Simulation summary

Calculations on Eu6Hf3Zr2S16 (I4/mmm) with PBE+U yield a largest local spin magnetic moment μ_spin of 6.740 μB.